Computed values

ordered BaSn0.5Ge1.5 in Fmmm, Sn-119 Mossbauer data / r2SCAN / δ(Sn) relative to CaSnO3 or SnO2 2.32 mm/s / ΔEQ(Sn) 1.57 mm/s / principal EFG component Vzz at the Sn site -18.3 ×10²¹ V/m² / EFG asymmetry parameter η at the Sn site 0.43
CsPdHCl6 in P-1 / r2SCAN / r²SCAN energy gap without spin-orbit interaction 1.26 eV
Ti3ZnC in C2/m / r2SCAN / reflectivity at 450 nm 45 % / reflectivity at 550 nm 49 % / reflectivity at 633 nm 51 % / reflectivity at 650 nm 51 %
Zr5Ru6Zn in Immm / r2SCAN / unscreened Drude ħω_p 4.34 eV / lowest of the three principal unscreened plasma energies 4.09 eV / lowest bulk plasmon energy 12.89 eV / percentage of solar radiation absorbed by an opaque slab 46 % / visible light transmission (VLT) through a 10 nm film 21 % / hyperbolic bandwidth 0.00 eV
LaS in P63/mmc / r2SCAN+rVV10 / 5d orbital population per La atom (occupied states) 2.1 / 4f orbital population per La atom (occupied states) 0.2 / DOS-weighted average of E − EF over occupied La 4f states -2.83 eV / 3p orbital population per S atom (occupied states) 4.5 / DOS-weighted average of E − EF over occupied S 3p states -4.59 eV
BaPdAl4 in Cmcm / r2SCAN / principal EFG component Vzz at the Ba site 7.48 ×10²¹ V/m² / EFG asymmetry parameter η at the Ba site 0.67 / unsigned quadrupole coupling constant (QCC) of Ba 42.7 MHz / frequency of the uppermost Ba NQR line 22.9 MHz / principal EFG component Vzz at the Pd site -1.80 ×10²¹ V/m² / EFG asymmetry parameter η at the Pd site 0.11
Pt8Zn2Sb in C2/m / r2SCAN / PDOS(EF) of platinum 5d orbitals per eV per atom of Pt 0.71 / PDOS(EF) of zinc 3d orbitals per eV per atom of Zn 0.013 / PDOS(EF) of antimony 5s orbitals per eV per atom of Sb 0.12 / PDOS(EF) of antimony 5p orbitals per eV per atom of Sb 0.30
LaSc2Ag in P4mm / r2SCAN / 5d orbital population per La atom (occupied states) 2.5 / DOS-weighted average of E − EF over occupied La 5d states -1.07 eV / 4f orbital population per La atom (occupied states) 0.1 / DOS-weighted average of E − EF over occupied La 4f states -0.77 eV / 3d orbital population per Sc atom (occupied states) 1.8 / DOS-weighted average of E − EF over occupied Sc 3d states -0.95 eV
V3Mn2Al in P4mm / r2SCAN / average imaginary part of the interband relative permittivity (800–2500 nm) 33
Zr6RuCu5 in Cmmm / r2SCAN / 4d orbital population per Zr atom (occupied states) 3.2 / DOS-weighted average of E − EF over occupied Zr 4d states -2.10 eV / 4d orbital population per Ru atom (occupied states) 7.4 / DOS-weighted average of E − EF over occupied Ru 4d states -2.66 eV / 3d orbital population per Cu atom (occupied states) 9.6 / DOS-weighted average of E − EF over occupied Cu 3d states -3.34 eV
SrScIrO6 in P312 / r2SCAN / DOS at EF with SOC 0.50 per eV per atom
V6FeGe in Pm-3 / r2SCAN / volume 12.9 Å^3/atom